Computed values

Formula & Space group & System & Functional & Remark & Result \\
\hline
orthorhombic AlGa$_{2}$N$_{3}$(100) surface & Imm2, No. 44 & t$_{film}$ = 6.3 Å & DFT (r2SCAN) & - & mean nearest-neighbour (NN) spacing 1.848 Å; vertical distance between the film's topmost and bottommost nuclei 4.770 Å; shortest interatomic distance d$_{min}$ 1.786 Å \\
orthorhombic N$_{5}$Sc$_{4}$Y(010) surface & Immm, No. 71 & t$_{film}$ = 4.6 Å & DFT (PBE) & - & mean nearest-neighbour (NN) spacing 2.155 Å; vertical distance between the film's topmost and bottommost nuclei 2.741 Å; shortest interatomic distance d$_{min}$ 2.115 Å \\
L12 Fe3Pt & Pm-3m & (111) surface, 6.4 Å film & DFT (PBEsol) & - & mean nearest-neighbour (NN) spacing 2.575 Å; vertical distance between the film's topmost and bottommost nuclei 4.288 Å; shortest interatomic distance d$_{min}$ 2.558 Å \\
TiW & Cmmm & (100) surface, 9.4 Å film & DFT (PBEsol) & - & mean nearest-neighbour (NN) spacing 2.646 Å; vertical distance between the film's topmost and bottommost nuclei 7.754 Å; shortest interatomic distance d$_{min}$ 2.580 Å \\
monoclinic hafnium titanate (HfTiO$_{4}$) & C2/m, No. 12 & (100) facet, t$_{film}$ = 6.1 Å & DFT (PBE) & - & mean nearest-neighbour (NN) spacing 1.912 Å; vertical distance between the film's topmost and bottommost nuclei 6.148 Å; shortest interatomic distance d$_{min}$ 1.827 Å \\
MoP4 & C2/c & (001) surface, 5.5 Å film & DFT (PBE) & - & mean nearest-neighbour (NN) spacing 2.227 Å; vertical distance between the film's topmost and bottommost nuclei 3.733 Å; shortest interatomic distance d$_{min}$ 2.197 Å \\
orthorhombic HfNTi(010) surface & Cmmm, No. 65 & t$_{film}$ = 7.5 Å & DFT (PBEsol) & - & mean nearest-neighbour (NN) spacing 2.107 Å; vertical distance between the film's topmost and bottommost nuclei 6.513 Å; shortest interatomic distance d$_{min}$ 2.072 Å \\
RhPtAl2 & P4/mmm & (110) surface, 11.0 Å film & DFT (PBE) & - & mean nearest-neighbour (NN) spacing 2.560 Å; vertical distance between the film's topmost and bottommost nuclei 8.923 Å; shortest interatomic distance d$_{min}$ 2.473 Å \\
monoclinic S$_{10}$Sn$_{3}$Ti$_{2}$ & C2/m, No. 12 & isolated sheet, number of layers: 2 & PBE+D3(BJ) & - & mean nearest-neighbour (NN) spacing 2.470 Å; distance between the outermost atomic planes 8.826 Å; average layer spacing d$_{avg}$ 5.756 Å \\
orthorhombic N$_{5}$Nb$_{3}$(001) surface & Cmcm, No. 63 & t$_{film}$ = 10.3 Å & DFT (PBE) & - & mean nearest-neighbour (NN) spacing 1.946 Å; vertical distance between the film's topmost and bottommost nuclei 9.150 Å; shortest interatomic distance d$_{min}$ 1.846 Å \\
α-tantalum(110) surface & - & t$_{film}$ = 9.3 Å & DFT (PBEsol) & - & mean nearest-neighbour (NN) spacing 2.765 Å; vertical distance between the film's topmost and bottommost nuclei 6.767 Å; shortest interatomic distance d$_{min}$ 2.765 Å \\
hexagonal magnesium sulfide (MgS) & P6$_{3}$mc, No. 186 & (10$\bar{1}$0) facet, t$_{film}$ = 10.5 Å & DFT (PBE) & - & mean nearest-neighbour (NN) spacing 2.378 Å; vertical distance between the film's topmost and bottommost nuclei 10.14 Å; shortest interatomic distance d$_{min}$ 2.270 Å \\
monoclinic MoS$_{4}$W & Pm, No. 6 & isolated sheet, number of layers: 4 & PBE+D3(BJ) & - & mean nearest-neighbour (NN) spacing 2.403 Å; distance between the outermost atomic planes 21.23 Å; average layer spacing d$_{avg}$ 6.031 Å \\
CaB6 & Pm-3m & (110) surface, 14.6 Å film & DFT (r2SCAN) & - & mean nearest-neighbour (NN) spacing 1.857 Å; vertical distance between the film's topmost and bottommost nuclei 13.43 Å; shortest interatomic distance d$_{min}$ 1.636 Å \\
orthorhombic Ge$_{4}$TiV(110) surface & F222, No. 22 & t$_{film}$ = 4.3 Å & DFT (PBE) & - & mean nearest-neighbour (NN) spacing 2.591 Å; vertical distance between the film's topmost and bottommost nuclei 3.046 Å; shortest interatomic distance d$_{min}$ 2.541 Å \\
ZrS2 & P21/c & (001) surface, 12.4 Å film & DFT (PBEsol) & - & mean nearest-neighbour (NN) spacing 2.473 Å; vertical distance between the film's topmost and bottommost nuclei 11.73 Å; shortest interatomic distance d$_{min}$ 2.350 Å \\
rhombohedral Cd$_{2}$MgTe$_{5}$Zn$_{2}$(11$\bar{2}$0) surface & R3m, No. 160 & t$_{film}$ = 4.5 Å & DFT (r2SCAN) & - & mean nearest-neighbour (NN) spacing 2.645 Å; vertical distance between the film's topmost and bottommost nuclei 2.947 Å; shortest interatomic distance d$_{min}$ 2.566 Å \\
orthorhombic CdHgS$_{2}$(100) surface & Pca2$_{1}$, No. 29 & t$_{film}$ = 3.6 Å & DFT (r2SCAN) & - & mean nearest-neighbour (NN) spacing 2.464 Å; vertical distance between the film's topmost and bottommost nuclei 1.801 Å; shortest interatomic distance d$_{min}$ 2.463 Å \\
monoclinic indium germanate(110) surface & - & t$_{film}$ = 10.5 Å & DFT (PBEsol) & - & mean nearest-neighbour (NN) spacing 1.842 Å; vertical distance between the film's topmost and bottommost nuclei 9.809 Å; shortest interatomic distance d$_{min}$ 1.764 Å \\
Pd4S & P-421c & (001) surface, 11.1 Å film & DFT (r2SCAN) & - & mean nearest-neighbour (NN) spacing 2.303 Å; vertical distance between the film's topmost and bottommost nuclei 9.942 Å; shortest interatomic distance d$_{min}$ 2.254 Å \\
MgSiO3 & R3c & (11-20) surface, 4.9 Å film & DFT (PBE) & - & mean nearest-neighbour (NN) spacing 1.791 Å; vertical distance between the film's topmost and bottommost nuclei 4.159 Å; shortest interatomic distance d$_{min}$ 1.661 Å \\
hexagonal zirconium nitride (ZrN) & P6$_{3}$/mmc, No. 194 & (10$\bar{1}$0) facet, t$_{film}$ = 11.0 Å & DFT (PBEsol) & - & mean nearest-neighbour (NN) spacing 2.230 Å; vertical distance between the film's topmost and bottommost nuclei 9.597 Å; shortest interatomic distance d$_{min}$ 2.186 Å \\
tetragonal lithium iron arsenide (LiFeAs) & P4/nmm, No. 129 & (100) facet, t$_{film}$ = 7.5 Å & DFT (PBEsol) & doubtful & mean nearest-neighbour (NN) spacing 2.404 Å; vertical distance between the film's topmost and bottommost nuclei 5.767 Å; shortest interatomic distance d$_{min}$ 2.254 Å \\
orthorhombic Ga$_{2}$NbTi(110) surface & Pmmm, No. 47 & t$_{film}$ = 4.5 Å & DFT-LDA & - & mean nearest-neighbour (NN) spacing 2.766 Å; vertical distance between the film's topmost and bottommost nuclei 2.908 Å; shortest interatomic distance d$_{min}$ 2.761 Å \\